KLi2Al3AsP3 (space group Imm2), (103) surface; r2SCAN+rVV10 (remark: may be polar); surface energy σ: 0.79 J/m²
V₂TiO₆ (space group C2/m); r2SCAN+U, with HSE06's ε∞; εs: 28.4